- B3 LiCl(110) surface, 11.5 Å thick film: LAK E$_{vac}$ − E$_{VBM}$ 8.03 eV
- Cs$_{2}$SnZn$_{2}$Te$_{4}$(010) surface (C2/m), 4.5 Å thick film: HSE06 hybrid DFT E$_{vac}$ − E$_{VBM}$ 4.62 eV
- ScGeTaO$_{6}$(100) surface (P4$_{2}$nm), 7.0 Å thick film: DFT (PBEsol) E$_{vac}$ − E$_{VBM}$ 7.60 eV
- BaCaAsF, slab cut parallel to the (101) plane, film thickness ~8 Å, plane indexed on the ordered lattice: sX-LDA E$_{vac}$ − E$_{VBM}$ 3.73 eV
- KInSe(110) surface (Cmcm), 11.8 Å thick film: optB88-vdW E$_{vac}$ − E$_{VBM}$ 4.08 eV
- La2Cu2GeSn (P-6m2), (11-20) surface, 4.4 Å film: r2SCAN+SOC E$_{vac}$ − E$_{VBM}$ 3.64 eV
- SrGaAlSe4 (P4/nbm, No. 125), (1 0 1)-oriented surface, 4.8 Å thick film: HSE12 E$_{vac}$ − E$_{VBM}$ 6.43 eV
- Cs$_{2}$PdTe$_{2}$(010) surface (Immm), 8.2 Å thick film: DFT (PBEsol) E$_{vac}$ − E$_{VBM}$ 3.84 eV
- LiCaGaF$_{6}$(11$\bar{2}$0) surface (P312), 10.2 Å thick film: DFT (PBEsol) E$_{vac}$ − E$_{VBM}$ 8.54 eV
- CuMoO$_{4}$-III(100) surface, 4.6 Å thick film: HSE06 hybrid DFT (remark: not the ground state) E$_{vac}$ − E$_{VBM}$ 6.19 eV
- BaCaPb(001) surface (P4/nmm), 8.4 Å thick film: r2SCAN+rVV10 E$_{vac}$ − E$_{VBM}$ 2.23 eV
- GaI$_{2}$(100) surface (C2), 12.4 Å thick film: r2SCAN meta-GGA E$_{vac}$ − E$_{VBM}$ 6.65 eV